{"compound": "MgScGa6", "space_group": "P4/mmm", "method": "N12", "volume [Å³/atom]": 17}
{"compound": "cubic PtAlSn", "space_group": "F4̄3m, No. 216", "method": "r²SCAN-L", "volume [Å³/atom]": 20}
{"compound": "orthorhombic Ir₂PdPtO₈", "space_group": "Immm, No. 71", "method": "vdW-DF", "volume [Å³/atom]": 12}
{"compound": "tetragonal AlBN₂", "space_group": "P4̄m2, No. 115", "system": "-4.5% strain applied along the [100] axis", "method": "PET-OMat-S (machine-learned potential)", "volume [Å³/atom]": 8}
{"compound": "ε-Co₃N", "system": "biaxially strained by -1.5% in the (112̄0) plane", "method": "HISS", "remark": "doubtful: the cell isn't fully relaxed", "volume [Å³/atom]": 12}
{"compound": "rhombohedral In₂GaAl₂Sb₅", "space_group": "R3m, No. 160", "system": "external pressure of 0.5 GPa", "method": "HSE12", "volume [Å³/atom]": 31}
{"compound": "AuCu3O2", "space_group": "P2", "method": "N12", "volume [Å³/atom]": 14}
{"compound": "tetragonal MgAg₂SiTe₄", "space_group": "I4̄, No. 82", "method": "AM05", "volume [Å³/atom]": 31}